Calculated properties

An O atom (bonded to 3 In and 1 Ga; 3.62 Å from the defect) at an O vacancy (charge +2; the missing O was bonded to 1 In, 1 Ga and 2 Zn; nearest metals In at 2.2 Å, Ga at 2.4 Å, Zn at 2.4 Å, Zn at 2.5 Å and In at 3.6 Å) in amorphous InGaZnO4 (cooled at 270 K/ps) was studied in HSE06 on r2SCAN geometries (remark: such values missed their lab check; a learned potential made the glass), where its quadrupole coupling C_Q of ¹⁷O equals 2.70 MHz.